At the DFT (r2SCAN) level, cubic Pb₂AlBiO₆ (space group Fm3̄m, #225) (remark: doubtful) shows a hole mass (harmonic mean over directions) of 1.384 m_e.

At the DFT (r2SCAN) level, a neutral vacant Ir site (next to 3 Co, 8 Ir and 1 Ni) in monoclinic Ir₆CoNi (space group C2/m, #12) (supercell size: 32 atoms) shows a mean outward shift of the defect site's first shell of neighbours of -0.037 Å and a largest shift of a host atom of 0.065 Å.